DFT results

C in #227, Ir on a lattice site, charge 0, spin 1/2, about C3v symmetry, nucleus: C with 3 C at 1.49 to 1.52 Å and 1 Ir at 1.84 Å, 1.84 Å from the atom with the most spin, mean of 3 alike
functional: DD-PBE0 on HSE06 geometries
isotropic ¹³C hyperfine coupling constant: -0.92 MHz
anisotropic ¹³C HFC A_aniso (A∥ = A_iso + 2A_aniso): 3.21 MHz
atomic spin population (Voronoi partitioning): 0.036 electrons

zinc-blende CSi, P-H pair (P_Si–Hᵢ), 3C polytype, charge +1, spin 1/2, about C3v symmetry, nucleus: C with 1 P at 1.77 Å and 3 Si at 1.92 Å, 1.77 Å from the atom with the most spin, mean of 3 alike
functional: HSE06
remark: this charge is never the stable one
isotropic ¹³C hyperfine coupling constant: 11.1 MHz
anisotropic ¹³C HFC A_aniso (A∥ = A_iso + 2A_aniso): 4.44 MHz
atomic spin population (Voronoi partitioning): 0.040 electrons
s-projected spin magnetization within the atom's PAW sphere: 0.002 electrons
p-orbital spin population in the atom's PAW sphere: 0.012 electrons